Calculated properties

antiperovskite Co3MgC (111) by DFT-r2SCAN => work function 4.61 eV
CoFe2Mn2 (01-18) [R-3m, no. 166] by DFT-r2SCAN => work function 3.96 eV
lithium superoxide (10-17) [R-3m, no. 166] by DFT-r2SCAN => work function 5.24 eV
AlMn3Hf2 (10-17) [R-3m, no. 166] by DFT-r2SCAN => work function 3.91 eV
AlIrSi (100) [Pnma, no. 62] by DFT-r2SCAN => work function 4.71 eV
TiNb2O6 [P321], (10-10) surface by DFT-r2SCAN => work function 4.23 eV
Co4Si7 (01-15) [R-3m, no. 166], ISPIN = 1 by DFT-r2SCAN => work function 4.99 eV
GaMn (001) [I41/amd, no. 141] by DFT-r2SCAN => work function 4.47 eV
Ta4Si3 (110) [I-43d, no. 220] by DFT-r2SCAN => work function 3.80 eV
Mo4CP2 (101) [Pbam, no. 55] by DFT-r2SCAN => work function 4.45 eV
TaNb4Fe4P4 [I4/m], (210) surface by DFT-r2SCAN => work function 4.19 eV
SnHgNa2 (0001) [P63/mmc, no. 194] by r2SCAN+rVV10 => work function 1.80 eV
BeV2P (10-1) [P21/m, no. 11] by DFT-r2SCAN => work function 4.48 eV
W2Mo2CH2 (010) [Pbam, no. 55] by DFT-r2SCAN => work function 3.99 eV
InCoRh2 (331) [Fm-3m, no. 225] by DFT-r2SCAN => work function 4.46 eV
Pd2Ni (031) [Immm, no. 71] by DFT-r2SCAN => work function 4.86 eV